DFT results

| Compound | Space group | Theory | Atomic volume [Å3/atom] |
|---|---|---|---|
| hexagonal MoIn$_2$S$_2$ | P6$_3$/mmc, #194 | vdW-DF-cx | 21.4 |